{"compound": "NbGe2O6", "space_group": "No. 162", "method": "r2SCAN meta-GGA", "volume per atom [A^3/atom]": 10.2}
{"compound": "AgBC4N4", "space_group": "P-43m", "system": "+1.6% biaxial strain in the (001) plane", "method": "DFT (PBEsol)", "optical transition energy (median) [eV]": 7.561, "energy difference ΔE with respect to the unstrained lattice [meV/atom]": 0.372, "average in-plane normal stress (+ tensile, − compressive) [GPa]": 0.225}
{"compound": "Hf6NiGa2", "space_group": "No. 189", "method": "HSE06 hybrid DFT", "remark": "doubtful: it includes the strain energy of another functional's geometry", "E_f [eV/atom]": -0.42}
{"compound": "Ni2InCuSn4", "space_group": "No. 164", "method": "v2-sregTM", "DOS within ~0.2 eV of EF [states/eV per atom]": 0.422}
{"compound": "hcp argon", "method": "r²SCAN+D3(BJ)", "stiffness matrix element C33 [GPa]": 6.73, "stiffness matrix element C44 [GPa]": 1.64, "polycrystalline Poisson's ratio ν (Hill average)": 0.249, "experimental value": "Ar (solid, Fm-3m): Poisson's ratio = 0.25 (0 K, sonic)"}
{"compound": "niobium pentafluoride (NbF5)", "space_group": "No. 85", "system": "at 3 gigapascals", "method": "r²SCAN+D3(BJ)", "conduction-band effective mass [m_0]": 2.59}
{"compound": "willemite-II silicon nitride", "system": "(001) in-plane biaxial strain of +1.5%, no out-of-plane cell relaxation", "method": "DFT (PBEsol)", "energy difference ΔE with respect to the unstrained lattice [meV/atom]": 7.397, "average in-plane normal stress (+ tensile, − compressive) [GPa]": 8.261}
{"compound": "Mn4FePtNi4", "space_group": "No. 99", "system": "(001) plane strained biaxially by +1.6%", "method": "HISS", "volume per atom [A^3/atom]": 13.5}
{"compound": "Gd2Zn2Cu", "space_group": "C2/m", "method": "HSE06 hybrid DFT", "net magnetic moment μ [μ_B/atom]": 3.08}
{"compound": "Ta6CrOsRu4", "space_group": "No. 71", "system": "at 1.5 gigapascals", "method": "HSE06 hybrid DFT", "volume per atom [A^3/atom]": 15.3}
{"compound": "HfZrSn2S8", "space_group": "No. 12", "system": "(001) plane strained biaxially by +1.2%", "method": "r2SCAN meta-GGA", "cell parameter a [Å]": 12.96, "cell length b [Å]": 7.432, "unit cell dimension c [Å]": 7.344, "mass density [g cm⁻³]": 4.378, "mean nearest-neighbour distance [Å]": 2.559, "distance from tin to the closest atom in its first coordination shell [Å]": 2.566}
{"compound": "Cu2GaAlO4", "space_group": "No. 164", "system": "(0001) plane strained biaxially by +0.8%", "method": "PET-MAD-S 1.6 (machine-learned potential)", "volume per atom [A^3/atom]": 10.6}
{"compound": "TaMo6Cr", "space_group": "No. 12", "system": "chemically ordered, Cmmm", "method": "DFT (PBEsol)", "DOS within ~0.4 eV of EF [states/eV per atom]": 0.607}
{"compound": "Ir3Pd2", "space_group": "No. 139", "method": "PET-OMat-S (machine-learned potential)", "E_f [eV/atom]": 0.12}
{"compound": "UCo2P2", "space_group": "P4/nmm", "method": "DFT-LDA", "E_f [eV/atom]": -0.90}
{"compound": "HgGeTeO6", "space_group": "No. 149", "method": "DFT (PBEsol)", "stiffness matrix element C33 [GPa]": 135.4, "stiffness matrix element C44 [GPa]": 16.47, "polycrystalline Poisson's ratio ν (Hill average)": 0.368, "longitudinal wave velocity of the polycrystalline aggregate [km/s]": 4.880, "transverse elastic wave velocity in the polycrystal [km/s]": 2.232, "elastic-constant Debye temperature TD [K]": 323.3}
{"compound": "Ba2RuCoO6", "space_group": "Fm-3m", "method": "DFT (PBEsol)", "stiffness matrix element C44 [GPa]": 94.61, "max. atomic spin moment ms [μB]": 2.708, "polycrystalline Poisson's ratio ν (Hill average)": 0.302, "longitudinal wave velocity of the polycrystalline aggregate [km/s]": 5.980, "transverse elastic wave velocity in the polycrystal [km/s]": 3.183, "elastic-constant Debye temperature TD [K]": 456.9}
{"compound": "ordered CdSe0.5Te0.5", "space_group": "No. 156", "system": "sheared by +4.5% between the [0001] and [11-20] axes", "method": "RS-DDH", "calculated min. direct gap [eV]": 1.061}
{"compound": "ordered Cd0.75Hg0.25Se", "space_group": "No. 25", "method": "r2SCAN meta-GGA", "E_f [eV/atom]": -0.62}
{"compound": "InGa4AlAs6", "space_group": "No. 25", "method": "r²SCAN+D3(BJ)", "remark": "doubtful: it includes the strain energy of another functional's geometry", "E_f [eV/atom]": -0.44}
{"compound": "CrIn2Se2S2", "space_group": "No. 74", "system": "AFM, alternating (110) planes", "method": "DFT-LDA", "remark": "doubtful: it includes the strain energy of another functional's geometry", "energy relative to the FM-initialized state [meV per Cr atom]": 51.62}
{"compound": "ordered WTe1.75S0.25", "space_group": "No. 6", "system": "(001) plane strained biaxially by -1.5%", "method": "r²SCAN+D3(BJ)", "longest center-to-vertex distance in the W coordination polyhedron [Å]": 2.867, "strain along the (001) plane normal [%]": 1.299}
{"compound": "Ag3Cu3Ga2", "space_group": "No. 47", "method": "DFT-LDA", "E_f [eV/atom]": 0.01}
{"compound": "InB3N2P2", "system": "two-dimensional crystal", "method": "r2SCAN meta-GGA", "remark": "doubtful", "electron affinity χ [eV]": 3.85}